First-principles data

In3AsS2(100) [Immm, #71] (7.9 Å thick film) was studied in TASK, where its electronic DOS in a window of about ±0.2 eV centered on the Fermi energy equals 0.134 states/eV per atom.
Within GGA-PBEsol, ZrLaAs(001) [P4/nmm, #129] (8.2 Å thick film) is found to have an electronic DOS in a window of about ±0.2 eV centered on the Fermi energy of 1.391 states/eV per atom.
Within GGA-PBEsol, the (101) surface of Hf4AlP [P4/mcc] (6.1 Å film) is found to have an electronic DOS in a window of about ±0.2 eV centered on the Fermi energy of 0.978 states/eV per atom.
B2 NpTe(110) (15.7 Å thick film) was studied in MVS, where its electronic DOS in a window of about ±0.2 eV centered on the Fermi energy equals 0.412 states/eV per atom, its spin polarisation in the vicinity of the Fermi level equals 24.39 % and its largest local spin magnetic moment μ_spin equals 4.345 μ_B.
Within HSE03, Ag4Al3 [Immm] is found to have an electronic DOS in a window of about ±0.2 eV centered on the Fermi energy of 0.238 states/eV per atom.
The (001) surface of YAuSi [Pnma] (15.4 Å film) was studied in optB88-vdW, where its electronic DOS in a window of about ±0.2 eV centered on the Fermi energy equals 0.554 states/eV per atom.
Within rev-vdW-DF2, the (110) surface of Ba2Ca3Ag2 [C2/m] (12.6 Å film) is found to have an electronic DOS in a window of about ±0.2 eV centered on the Fermi energy of 0.897 states/eV per atom.
Within GGA-PBEsol, Ag2Mg4Ca(001) [P42/mnm, #136] (4.5 Å thick film) (remark: doubtful) is found to have an electronic DOS in a window of about ±0.2 eV centered on the Fermi energy of 0.497 states/eV per atom.
Within v2-sregTM, Al2Ag4Mg(0001) [R-3m, #166] (6.9 Å thick film) is found to have an electronic DOS in a window of about ±0.2 eV centered on the Fermi energy of 0.294 states/eV per atom.
Within GGA-PBEsol, SnZnCa(001) [Pnma, #62] (7.9 Å thick film) is found to have an electronic DOS in a window of about ±0.2 eV centered on the Fermi energy of 0.280 states/eV per atom.
Cs2OsCl6 [Fm-3m] was studied in DFT-LDA, where its electronic DOS in a window of about ±0.2 eV centered on the Fermi energy equals 0.732 states/eV per atom, its spin polarisation in the vicinity of the Fermi level equals -99.69 % and its largest local spin magnetic moment μ_spin equals 1.288 μ_B.
Ag2LaMg(11-20) [P63/mmc, #194] (9.6 Å thick film) was studied in WC, where its electronic DOS in a window of about ±0.2 eV centered on the Fermi energy equals 0.793 states/eV per atom.